Calculated properties

Q: What does PBEsol ΔSCF on r2SCAN+rVV10 geometries give for a C atom (bonded to 3 C and Hf; one of 2 alike) of intact adsorbed Hf(MeCp)2Me(OMe) on dried amorphous SiO$_{2}$ substrate with exposed, strained silicon sites and 1.4 × 10¹⁴ free OH groups per cm² (adsorbate coverage of 0.69 per nm²) (remark: not checked against measurements; one small patch, and a learned potential made the glass; the surface is metastable, as it has a lower form)?
A: The core-level C 1s binding-energy shift (relative to C bonded to 3 C and Hf in gaseous Hf(MeCp)2Me(OMe)) is -0.26 eV.

Q: What does PBEsol ΔSCF on r2SCAN+rVV10 geometries give for a C atom (in C8H25HfN4; bonded to 3 H and N; C-N 1.47 Å; one of 2 alike) of reacted Hf(NMe2)4 (turned into C8H25HfN4 (with H from the slab, on Hf and O)) on OH-terminated m-HfO$_{2}$(001) (7.6 bridging OH nm⁻²) (adsorbate coverage of 0.95 per nm²) (remark: not checked against measurements; other products may be lower)?
A: The C 1s CLS vs. the C site with one N and 3 H as bonded neighbours in gas-phase TDMAHf is -1.03 eV.

Task: estimate the PBEsol ΔSCF on r2SCAN+rVV10 geometries result for a C atom (bonded to 2 C and N, and to Ir of the surface) of intact adsorbed aniline on Ir(111), with a quarter layer of O in fcc hollows (2×2) (coverage 0.98 per nm²) (remark: not checked against measurements; a bond of the surface opens).
Answer: core-level C 1s binding-energy shift (relative to C bonded to N and 2 C in gaseous aniline, after adding the adsorbate-free surface's work function) 0.18 eV

Task: estimate the PBEsol ΔSCF on r2SCAN+rVV10 geometries result for a C atom (bonded to 3 H and C; one of 3 alike) of intact adsorbed tBuCOOH on clean Ru(0001) surface (adsorbate coverage of 0.99 per nm²) (remark: not checked against measurements; the hole is probably overscreened in this small cell; a charge-transfer final state, so the main line may lie higher).
Answer: core-level C 1s binding-energy shift (relative to C bonded to 3 H and C in gaseous tBuCOOH, after adding the adsorbate-free surface's work function) -0.03 eV

Task: estimate the HSE06 ΔSCF on r2SCAN+rVV10 geometries result for a C atom (in C6H15O3Si; bonded to 2 H, O and C; one of 3 alike) of the adsorbed product of the step O-H* + Si(OEt)4 → O-Si(OEt)3* + EtOH on hydroxylated α-Al2O3(0001), with 15.3 bridging OH per nm² (coverage 0.73 per nm²) (remark: not checked against measurements; the product may have lower forms).
Answer: core-level C 1s binding-energy shift (relative to C bonded to 2 H, O and C in gaseous Si(OEt)4) -0.68 eV

Task: estimate the HSE06 ΔSCF on r2SCAN+rVV10 geometries result for a C atom (in CH3Cl2Si; bonded to 3 H and Si) of reacted SiMeCl3 (split into CH3Cl2Si (on Si) and Cl (on Si)) on p(2×2) asymmetric-dimer reconstruction of clean Si(100) (adsorbate coverage of 0.85 per nm²) (remark: not checked against measurements; other products may be lower).
Answer: core-level C 1s binding-energy shift (relative to C bonded to 3 H and Si in gaseous SiMeCl3) -1.49 eV

Task: estimate the PBEsol ΔSCF on r2SCAN+rVV10 geometries result for a C atom (bonded to 3 H and Ga; one of 3 alike) of intact adsorbed GaMe3 on Si$_{3}$N$_{4}$(0001) (β phase, NH$_{2}$: 6.0 nm⁻², NH: 6.0 nm⁻²) (adsorbate coverage of 0.67 per nm²) (remark: not checked against measurements).
Answer: C 1s BE shift relative to C coordinated to 3 H and one Ga in trimethylgallium (TMG) vapor -2.41 eV

Q: What does RPBE ΔSCF on r2SCAN+rVV10 geometries give for a C atom (bonded to 3 H and Si; one of 3 alike) of intact adsorbed SiHMe3 on clean Cu(111) surface (adsorbate coverage of 1.14 per nm²) (remark: not checked against measurements; the hole is probably overscreened in this small cell)?
A: The core-level C 1s binding-energy shift (relative to C bonded to 3 H and Si in gaseous SiHMe3, after adding the adsorbate-free surface's work function) is -0.59 eV.

Task: estimate the r2SCAN ΔSCF on r2SCAN+rVV10 geometries result for a C atom (in C11H22HfN3; bonded to H and 2 C, and to Al and Ru of the surface) of reacted HfCp(NMe2)3 (split into C11H22HfN3 (on Al and Ru) and H (on Ru)) on bare RuAl(110) (coverage 1.00 per nm²) (remark: not checked against measurements; other products may be lower).
Answer: core-level C 1s binding-energy shift (relative to C bonded to H, 2 C and Hf in gaseous HfCp(NMe2)3, after adding the adsorbate-free surface's work function) -0.76 eV, initial-state part of the C 1s shift (relative to C bonded to H, 2 C and Hf in gaseous HfCp(NMe2)3, after adding the adsorbate-free surface's work function) 1.88 eV and final-state (screening) part of the C 1s shift (relative to C bonded to H, 2 C and Hf in gaseous HfCp(NMe2)3, after adding the adsorbate-free surface's work function) -2.64 eV

Task: estimate the PBEsol ΔSCF on r2SCAN+rVV10 geometries result for a C atom (in C11H13Hf; bonded to 3 H and Hf, and to Mo of the surface) of reacted HfCp2Me2 (split into C11H13Hf (on Mo) and CH3 (on Mo)) on clean Mo(110) surface (adsorbate coverage of 0.89 per nm²) (remark: not checked against measurements; other products may be lower).
Answer: core-level C 1s binding-energy shift (relative to C bonded to 3 H and Hf in gaseous HfCp2Me2, after adding the adsorbate-free surface's work function) -0.28 eV